Calculated properties

| compound | symmetry | functional | bulk modulus K [GPa] |
|---|---|---|---|
| Ca2Pd | P-62m, hexagonal | r²SCAN | 40 |